Computed values

Q: What does PBEsol+DMFT give for MgNi2Sb [No. 225]?
A: The largest lasting moment of a d shell in the paramagnet is 0.044 μB, the largest instantaneous moment of a d shell is 0.865 μB and the mass enhancement of the quasiparticles is 1.209.